Computed values

2H-NbSe2 (P63/mmc), neutral Se vacancy, 24-atom cell, Se-rich
functional: r2SCAN+D3(BJ)
ΔEf: 2.34 eV

Ba3NiSb2O9 (P-3m1), neutral Ba vacancy (site 1 of 2), 30-atom cell, from the pure elements
functional: HSE06
remark: doubtful: it includes the strain energy of another functional's geometry
ΔEf: 10.91 eV

Sc3Ni2Ga (P4/mmm), Mn substituting for Ni, 1 in 8
functional: PBEsol
density of states within about 0.4 eV of the Fermi energy: 0.698 states/eV per atom

La4Sb3Bi (I4/mmm), point defect Si_Sb (site 2 of 2), on 1 of 12 sublattice sites
functional: r2SCAN
substitution energy: 2.37 eV